Calculated properties

| Compound | Space group | Functional | Result |
|---|---|---|---|
| C3H12BiCl3N6S3 | Cc, monoclinic | r²SCAN+rVV10 | Bader partial charge averaged over Bi sites 1.56 e; Bader partial charge averaged over C sites 1.10 e; Bader partial charge averaged over N sites -1.30 e; Bader partial charge averaged over H sites 0.48 e; Bader partial charge averaged over S sites -0.23 e; Bader partial charge averaged over Cl sites -0.71 e |
| Y2LaSe3 | Immm, orthorhombic | r²SCAN+rVV10 | Bader partial charge averaged over La sites 1.45 e; Bader partial charge averaged over Y sites 1.71 e; Bader partial charge averaged over Se sites -1.63 e |